Simulation summary

r2SCAN predicts that KScIr5Ge2 (space group P4/mmm) has an average volume per atom of 19 Å3/atom.
HSE06 gives La5Y3O12 (space group I212121) a calculated direct band gap of 4.91 eV, a calculated Eg^SOC of 4.69 eV, a mass per unit volume of 5.65 g/cm3 and a signed distance to the hull of all other phases (positive above) of 26 meV/atom.
r2SCAN predicts that H at an interstitial site in Ta3BeB5 (space group Amm2) has a binding energy Eb of one inserted H atom of -1.60 eV, a relaxation volume of one H interstitial of 2.4 Å^3 and a H-induced change in net cell magnetic moment (one atom added) of 0.00 μB.
r²SCAN+rVV10 predicts that (CO2)(SO2F2) (space group Cmm2) has a G-modulus of 7 GPa and an E of 17 GPa.
r2SCAN predicts that Ba4Ir2O9 (space group P-3m1) has a G-modulus of 51 GPa and an E of 129 GPa.
derived from a search for surface states (r²SCAN) gives Ga2Ge2O7 (space group P2/m) (remark: may differ on a face or cut of like energy) a surface-to-bulk band gap ratio (semilocal DFT) of 52 %.
RPBE gives the AgScZrTiTe6 (0001) surface (space group P312) a RPBE ΔE_ads(*H) of 0.93 eV, a RPBE-calculated adsorption energy E_ads for CO of -0.47 eV and a RPBE-calculated ΔE_ads(H) − ΔE_ads(CO) of 1.40 eV.
r2SCAN predicts that TaRu7 (space group P-6m2) has an incompressibility of 313 GPa.
In experiments on Y2O3 (Ia-3), the bulk modulus is 145 GPa. PBEsol gives Y2O3 (yttrium oxide) (space group R-3c) an incompressibility of 147 GPa.
r²SCAN+rVV10 gives the HoErOs4 (10-13) surface (space group P63mc) a γ_surf of 2.7 J/m2.
r²SCAN+rVV10 predicts that BiTeS (space group C2/m) has a formation enthalpy of -0.3 eV/atom.
r2SCAN gives the delta-NiIn (110) surface (spin polarization neglected) a γ_surf of 1.0 J/m2.